At the r²SCAN+rVV10 level, Sb4SiSnZn2 (I-4) (remark: doubtful: it includes the strain energy of another functional's geometry) shows an E$_f$ of -0.03 eV atom⁻¹.